First-principles data

## BaCdO2 [I-42d], (110) surface
r²SCAN results
E_surf: 0.7 J m⁻²

## zincblende zinc monosulfide
r²SCAN results
ρ: 4.14 g/cm³
energy relative to competing phases: -599 meV per atom
atomisation energy per atom: 3.19 eV per atom
measured: density = 4.09 g/cm³ (β, 300 K), cohesive energy = 609 kJ/mol (zinc blende)